Simulation summary

[HSE06 on r²SCAN geometries (VASP)] SiC (P63mc), Bi on Si's site at the single Shockley stacking fault (3,1) on (0001), 4H polytype, Zhdanov numbers counted towards the Si face, charge +1 (remark: not checked against measurements; uncertain by about 0.005 eV from the potential step across the fault): segregation energy (on the site nearest the fault plane, negative if bound, from the bulk's hexagonal site, from the side of the polar fault on which the guest's energy is lower) = 0.076 eV, segregation energy (on the lowest site near the fault, negative if bound, from the bulk's hexagonal site, from the side of the polar fault on which the guest's energy is lower) = 0.077 eV
[RPBE on r²SCAN geometries] Ru (P63/mmc), Li on Ru's site at the I1 stacking fault on (0001) (remark: not checked against measurements; the reference site may not be converged): segregation energy (on the site nearest the fault plane, negative if bound) = -0.204 eV, segregation energy (on the lowest site near the fault, negative if bound) = -0.199 eV
[PBEsol on r²SCAN geometries] BN (F-43m, #216), substitutional Se on the N site at the (111) intrinsic stacking fault, in the q = +1 charge state (remark: not checked against measurements): segregation energy (on the site nearest the fault plane, negative if bound, from the side of the polar fault on which the guest's energy is lower) = -0.170 eV, segregation energy (on the lowest site near the fault, negative if bound, from the side of the polar fault on which the guest's energy is lower) = -0.185 eV
[DFT-r2SCAN] Cu (Fm-3m, #225), Pd substituting for Cu at the unstable stacking fault for 1/2[1-10] slip on (110) (remark: not checked against measurements): segregation energy (on the site nearest the fault plane, negative if bound) = 0.078 eV, segregation energy (on the lowest site near the fault, negative if bound) = 0.008 eV